First-principles data

* (11$\bar{2}$2) grain boundary of ruthenium: LDA (CP2K, on a learned potential's structure) RA product 0.3984 fΩ m²
* Σ11 (113) coincidence site lattice (CSL) boundary in Cu: r2SCAN (CP2K, on a learned potential's structure) RA product 0.06252 fΩ m²